Simulation summary

Task: estimate the HISS result for A15-type V₃Ge (+2.4% uniaxial strain along [110], other dimensions held).
Answer: calculated band gap 0.00 eV
When unstrained V3Ge (A15, Pm-3n) is measured, the band gap is 0 eV (a metal, no gap).

Task: estimate the DFT-r2SCAN result for tetragonal Pt₂CuAl [#123].
Answer: density 14.51 g/cm³, mean distance to the nearest neighbour 2.644 Å, lattice constant a 3.966 Å, lattice constant c 3.497 Å and mean distance from the Cu site to its 12 nearest neighbours 2.697 Å

Q: What does DFT-PBEsol give for hexagonal WTiRh₆ [#187]?
A: The formation energy is -0.48 eV per atom.

Task: estimate the DFT-HSE06 result for orthorhombic CsCuF₅ [#71].
Answer: lowest optical phonon at the zone centre (negative if imaginary) 46.90 cm⁻¹